First-principles data

r²SCAN predicts that an excess oxygen atom in a-Pd80Si20 (in one cell, at the most stable site, with nearby atoms Si 1.65, Pd 2.22, Pd 2.23, Pd 2.33 Å away) (remark: a learned potential made the glass) has a lowest of the three normal-mode frequencies of oxygen in a rigid host of 250 cm^-1, a middle of the three O normal-mode frequencies in a rigid host of 297 cm^-1 and a wavenumber of the highest of three localised oxygen modes in a rigid host of 647 cm^-1.